PET-OMat-S (machine-learned potential) gives cadmium mercury sulfide (CdHgS$_{2}$) [No. 115] a shear modulus (Hill average) of 17.34 GPa, a Young's modulus (Hill average) of 46.74 GPa, an elastic constant C11 of 80.20 GPa, an elastic constant C12 of 28.56 GPa, an elastic constant C13 of 44.64 GPa and an elastic constant C33 of 63.90 GPa.
MS2 predicts that Ge2 Pb1 Sn1 Te5 [No. 156] (P3m1 chemical order, 30% hetero-pairs) has a calculated band gap of 0.00 eV.
PBE+D3(BJ) predicts that magnesium tin oxide (Mg$_{3}$SnO$_{4}$) [No. 65] (constrained to the Mg$_{3}$ZnO$_{4}$ lattice) has a lowest optical phonon at the zone centre (negative if imaginary) of 144.5 cm⁻¹.
SevenNet-l3i5 (machine-learned potential) predicts that Rh$_{2}$Cu$_{3}$Al$_{3}$ intermetallic [No. 187] has a volume of 14.8 Å³/atom.
r2SCAN gives L10 AuCu (+1% biaxial strain in (001), no Poisson relaxation) (remark: without LO-TO splitting) a highest zone-center phonon of 181 cm-1.
r2SCAN predicts that hcp yttrium [No. 194] has a density of states within about 0.2 eV of the Fermi level of 1.826 states/eV per atom and a mean Fermi velocity of 3.003 10⁵ m/s.
LDA gives fluorite-type nickel disilicide a density of states within about 0.2 eV of the Fermi level of 0.292 states/eV per atom and a mean Fermi velocity of 6.598 10⁵ m/s.
LDA gives cubic tin monophosphide (remark: doubtful) a mean Fermi velocity of 14.31 10⁵ m/s.
PBEsol gives SnHfSi2O8 [P2/m] (Pm order with 67% unlike pairs) (remark: doubtful: a label or description may not fit the structure that was computed) a calculated band gap of 2.02 eV.
HSEsol gives barium strontium hafnium oxide (Ba$_{2}$SrHf$_{3}$O$_{9}$) [No. 65] a calculated band gap of 5.08 eV.
r2SCAN gives CuSe2 [Pnnm] a calculated band gap of 0.00 eV. Experimentally, CuSe2 (phase not stated) has a band gap of 0 eV (a metal, no gap).
PBEsol gives Ba2ZrTiO6 [Fm-3m] a lattice constant a of 8.154 Å, a density of 6.246 g/cm³, a mean distance to the nearest neighbour of 2.174 Å, a shortest distance from Ti to its first shell of neighbours of 1.983 Å and a longest distance from Ti to its first shell of neighbours of 1.983 Å.